Compound, Symmetry, Method, Heat of formation [eV/atom]
Pt2Sb, Aea2, r²SCAN, -0.3